Simulation summary

| crystal | case | theory | remark | C 1s XPS binding energy referred to the vacuum level of the surface before adsorption and calibrated to a single measured peak [eV] |
|---|---|---|---|---|
| CH3-functionalized a-SiO2 with 4.1 Si-CH3 sites per nm² | C atom (in C5H2F6O2; bonded to 3 F and C; one of 2 alike) of reacted hexafluoroacetylacetone (enol) (turned into C6H5F6O2 (with CH3 from the slab, on Si)), coverage 0.69 × 10¹⁴ cm⁻² | HSE06 ΔSCF on r2SCAN+rVV10 geometries | its lab check passed, but had no case like this; one small patch, and a learned potential made the glass; other products may be lower | 297.65 |